Task: estimate the r²SCAN+rVV10 result for Rh (Fm-3m).
Answer: cohesive energy 5.79 eV/atom
When it is measured, the cohesive energy is 5.75 eV per atom (tabulated as surface binding energy, taken equal to cohesive energy).